Simulation summary

PBE gives the (100) face of CdPbSe₂ [Pmn2₁, No. 31] (4.0 Å film) an ionization potential (IP) of 5.1 eV.
HSE06@PBE gives a freestanding sheet of In₂Sb₄Se₆Te₃ an ionization potential (IP) of 5.6 eV.
PBEsol gives the (10-10) surface of wurtzite ZnSe [P63mc] (10.3 Å film) an ionization potential (IP) of 5.7 eV. Experimentally, ZnSe (F-43m) has an ionisation energy of 6.82 eV (vacuum-cleaved surface).
PBE gives the (100) face of AlIn₂P₂Sb [Imm2, No. 44] (10.5 Å film) an ionization potential (IP) of 4.9 eV.
r2SCAN+rVV10 gives a freestanding sheet of MoS₃Se₃W₂ [Cm, No. 8] (1 layer) (remark: doubtful) an ionization potential (IP) of 5.8 eV.
LDA predicts that a freestanding sheet of 2H β-GaSe (3 layers) has an ionization potential (IP) of 5.4 eV. Experiment gives GaSe (phase not stated) an ionisation energy of 5.4 eV.
LDA gives a freestanding sheet of In₃SSe₂ an ionization potential (IP) of 6.2 eV.
HSE06 predicts that a freestanding sheet of Bi₄Se₃Te₃ [P2/m, No. 10] (2 layers) has an ionization potential (IP) of 5.5 eV.